Computed values

Crystal, Case, Theory, Remark, Ta 4f7/2 BE shift from the substrate signal [eV]
distorted form of the adsorbate-free c-TaN(100) surface, "surface Ta atom (bonded to 5 N, and to O of the adsorbate; 0.6 Å below the adsorbate-free surface's top heavy atom) beside intact adsorbed AlMe2(OiPr), at a coverage of 0.65/nm²", PBEsol ΔSCF on r2SCAN+rVV10 geometries, "its lab check passed, but had no case like this; the thin slab distorts; the surface is metastable, as it has a lower form; the slab is probably too thin, so it may be 0.4 eV off", -0.07